r2SCAN gives W₂NiCu (space group P1̄, no. 2) (remark: the magnetic order is undecided) a net magnetic moment of 0.00 μB/atom.

HSE06 gives LiCuMn₃Se₄ (space group P4̄3m, no. 215) a theoretical band gap of 2.99 eV.

r2SCAN gives Fe6SiB (space group P21/m) a volume of 11.1 Å³/atom.

r2SCAN+rVV10 predicts that Sr2HfS4 (space group I-42d) has a volume of 22.1 Å³/atom.